Q: What does DFT-r2SCAN give for Au₆CuMg₃ [P2₁/m]?
A: The Cu 3d orbital occupancy per atom is 9.8, the centroid of the occupied Cu 3d PDOS (EF = 0) is -2.48 eV, the Au 5d orbital occupancy per atom is 9.8 and the centroid of the occupied Au 5d PDOS (EF = 0) is -4.84 eV.

Task: estimate the DFT-r2SCAN result for AlTiHf₂C [P4/mmm].
Answer: C 2p orbital occupancy per atom 3.4 and centroid of the occupied C 2p PDOS (EF = 0) -3.87 eV

Task: estimate the DFT-r2SCAN result for CuNiMg [Imma].
Answer: Ni 3d orbital occupancy per atom 9.0, centroid of the occupied Ni 3d PDOS (EF = 0) -1.54 eV, Cu 3d orbital occupancy per atom 9.8 and centroid of the occupied Cu 3d PDOS (EF = 0) -3.23 eV

Task: estimate the DFT-r2SCAN result for In₂Zn₃Sc₃ [Cmcm].
Answer: In 5p orbital occupancy per atom 3.1 and centroid of the occupied In 5p PDOS (EF = 0) -2.63 eV

Q: What does DFT-r2SCAN give for Sr6IrIn2 [P21/c]?
A: The Ir 5d orbital occupancy per atom is 9.0, the centroid of the occupied Ir 5d PDOS (EF = 0) is -1.78 eV, the In 5s orbital occupancy per atom is 1.7, the centroid of the occupied In 5s PDOS (EF = 0) is -5.09 eV, the In 5p orbital occupancy per atom is 3.3 and the centroid of the occupied In 5p PDOS (EF = 0) is -0.91 eV.

Q: What does r2SCAN+rVV10 give for Au₂O₇Se₂ [Pba2]?
A: The Au 5d orbital occupancy per atom is 8.8, the occupied Au 5d band centre relative to the VBM is -3.68 eV, the Se 4p orbital occupancy per atom is 2.1, the occupied Se 4p band centre relative to the VBM is -5.33 eV, the O 2p orbital occupancy per atom is 4.8 and the occupied O 2p band centre relative to the VBM is -3.39 eV.

Q: What does r2SCAN+U give for SrFeSi4O10 [P4/ncc]?
A: The Fe 3d orbital occupancy per atom is 6.1, the occupied Fe 3d band centre relative to the VBM is -3.21 eV, the Si 3p orbital occupancy per atom is 0.9, the occupied Si 3p band centre relative to the VBM is -6.39 eV, the O 2p orbital occupancy per atom is 5.2 and the occupied O 2p band centre relative to the VBM is -4.41 eV.

Task: estimate the DFT-r2SCAN result for K₃TiO₃NH₂ [P1̄].
Answer: K 3p orbital occupancy per atom 6.0, occupied K 3p band centre relative to the VBM -12.04 eV, Ti 3d orbital occupancy per atom 2.2, occupied Ti 3d band centre relative to the VBM -1.58 eV, O 2p orbital occupancy per atom 5.1 and occupied O 2p band centre relative to the VBM -1.03 eV

Q: What does r2SCAN+rVV10 give for Cs5In(P2Se6)2 [P42/m]?
A: The Cs 5p orbital occupancy per atom is 6.0, the occupied Cs 5p band centre relative to the VBM is -8.00 eV, the In 5s orbital occupancy per atom is 1.0, the occupied In 5s band centre relative to the VBM is -5.96 eV, the In 5p orbital occupancy per atom is 1.6 and the P 3p orbital occupancy per atom is 3.0.

Task: estimate the DFT-r2SCAN result for Mn₃MoV₂ [P4/mmm].
Answer: V 3d orbital occupancy per atom 3.9, centroid of the occupied V 3d PDOS (EF = 0) -1.98 eV, Mo 4d orbital occupancy per atom 5.4, centroid of the occupied Mo 4d PDOS (EF = 0) -2.54 eV, Mn 3d orbital occupancy per atom 5.8 and centroid of the occupied Mn 3d PDOS (EF = 0) -2.47 eV

Q: What does DFT-r2SCAN give for Li₂KAs [Pmmn]?
A: The K 3p orbital occupancy per atom is 6.0, the occupied K 3p band centre relative to the VBM is -14.82 eV, the As 4s orbital occupancy per atom is 1.7, the occupied As 4s band centre relative to the VBM is -9.34 eV, the As 4p orbital occupancy per atom is 4.9 and the occupied As 4p band centre relative to the VBM is -1.22 eV.

Task: estimate the DFT-r2SCAN result for PtNi₃La₂Si₄ [P4̄m2].
Answer: La 5d orbital occupancy per atom 2.4, centroid of the occupied La 5d PDOS (EF = 0) -2.92 eV, La 4f orbital occupancy per atom 0.2, centroid of the occupied La 4f PDOS (EF = 0) -2.11 eV, Ni 3d orbital occupancy per atom 8.8 and centroid of the occupied Ni 3d PDOS (EF = 0) -2.19 eV

Q: What does DFT-r2SCAN give for Ga₂Fe₂Sc₂C [C2/m]?
A: The Sc 3d orbital occupancy per atom is 1.8, the centroid of the occupied Sc 3d PDOS (EF = 0) is -2.21 eV, the Fe 3d orbital occupancy per atom is 6.7, the centroid of the occupied Fe 3d PDOS (EF = 0) is -2.63 eV, the Ga 4s orbital occupancy per atom is 1.2 and the centroid of the occupied Ga 4s PDOS (EF = 0) is -6.82 eV.

Q: What does DFT-r2SCAN give for RuNb₂ [P3̄m1]?
A: The Nb 4d orbital occupancy per atom is 4.1, the centroid of the occupied Nb 4d PDOS (EF = 0) is -2.61 eV, the Ru 4d orbital occupancy per atom is 7.2 and the centroid of the occupied Ru 4d PDOS (EF = 0) is -3.16 eV.

Q: What does DFT-r2SCAN give for RhNiW₂ [Pmm2]?
A: The W 5d orbital occupancy per atom is 5.0, the centroid of the occupied W 5d PDOS (EF = 0) is -2.84 eV, the Ni 3d orbital occupancy per atom is 8.8, the centroid of the occupied Ni 3d PDOS (EF = 0) is -2.20 eV, the Rh 4d orbital occupancy per atom is 8.2 and the centroid of the occupied Rh 4d PDOS (EF = 0) is -3.51 eV.

Q: What does DFT-r2SCAN give for Mg4Al5 [P63/mmc]?
A: The Al 3p orbital occupancy per atom is 2.7 and the centroid of the occupied Al 3p PDOS (EF = 0) is -3.49 eV.

Task: estimate the r2SCAN+U result for Mo₂BiF₁₁ [Ibam].
Answer: Bi 6s orbital occupancy per atom 1.9, occupied Bi 6s band centre relative to the VBM -8.05 eV, Bi 6p orbital occupancy per atom 0.8, occupied Bi 6p band centre relative to the VBM -5.76 eV, Mo 4d orbital occupancy per atom 3.4 and occupied Mo 4d band centre relative to the VBM -3.83 eV

Q: What does DFT-r2SCAN give for AlCaH₅ [P2₁/c]?
A: The Al 3p orbital occupancy per atom is 2.0, the occupied Al 3p band centre relative to the VBM is -3.52 eV, the H 1s orbital occupancy per atom is 1.4 and the occupied H 1s band centre relative to the VBM is -2.86 eV.

Task: estimate the r2SCAN+rVV10 result for Ba6IrP2Br3 [C2/m].
Answer: Ba 5p orbital occupancy per atom 6.0, occupied Ba 5p band centre relative to the VBM -12.67 eV, Ir 5d orbital occupancy per atom 9.0, occupied Ir 5d band centre relative to the VBM -0.65 eV, P 3p orbital occupancy per atom 5.0 and occupied P 3p band centre relative to the VBM -0.32 eV

Q: What does r2SCAN+rVV10 give for C6H8N2 [P21/c]?
A: The C 2p orbital occupancy per atom is 2.8, the occupied C 2p band centre relative to the VBM is -4.96 eV, the H 1s orbital occupancy per atom is 0.7, the occupied H 1s band centre relative to the VBM is -5.07 eV, the N 2p orbital occupancy per atom is 3.5 and the occupied N 2p band centre relative to the VBM is -3.55 eV.

Task: estimate the DFT-r2SCAN result for AlCuV₂ [P4/mmm].
Answer: V 3d orbital occupancy per atom 4.0, centroid of the occupied V 3d PDOS (EF = 0) -1.51 eV, Cu 3d orbital occupancy per atom 9.7, centroid of the occupied Cu 3d PDOS (EF = 0) -3.46 eV, Al 3p orbital occupancy per atom 2.6 and centroid of the occupied Al 3p PDOS (EF = 0) -3.12 eV

Task: estimate the DFT-r2SCAN result for Ga₅Ni₂Sc₄ [P2/m].
Answer: Ga 4p orbital occupancy per atom 2.3 and centroid of the occupied Ga 4p PDOS (EF = 0) -2.86 eV

Task: estimate the DFT-r2SCAN result for GaIrRhHf [I4̄m2].
Answer: Hf 5d orbital occupancy per atom 2.9, centroid of the occupied Hf 5d PDOS (EF = 0) -3.53 eV, Rh 4d orbital occupancy per atom 8.3, centroid of the occupied Rh 4d PDOS (EF = 0) -3.01 eV, Ir 5d orbital occupancy per atom 8.0 and centroid of the occupied Ir 5d PDOS (EF = 0) -3.24 eV

Task: estimate the DFT-r2SCAN result for LiInSi2O6 [C2/c].
Answer: In 5s orbital occupancy per atom 0.5, occupied In 5s band centre relative to the VBM -5.15 eV, In 5p orbital occupancy per atom 0.7, occupied In 5p band centre relative to the VBM -3.46 eV, Si 3p orbital occupancy per atom 0.9 and occupied Si 3p band centre relative to the VBM -4.15 eV